r2SCAN predicts that Au6Y (R-3, #148) has a volume of 18.7 A^3/atom.